Calculated properties

Crystal  Space group  Method  Result
Zn2La4S  C2/m, no. 12  r2SCAN  shortest Zn–Zn bond length 2.76 angstrom; shortest La–S distance 2.88 angstrom
NaTlPb2Cl8  P2/m  r2SCAN+rVV10  shortest Tl–Cl distance 2.61 angstrom; shortest Na–Cl distance 2.77 angstrom; shortest Pb–Cl distance 2.79 angstrom